{"formula": "single Co atom adsorbed on Ag(111) at a biaxial strain of −1.5%", "xc": "RPBE", "remark": "the same calculation in r2SCAN+rVV10 missed its lab check on metal adatoms", "atomic adsorption energy with respect to the isolated atom (negative means binding) [eV]": -1.813}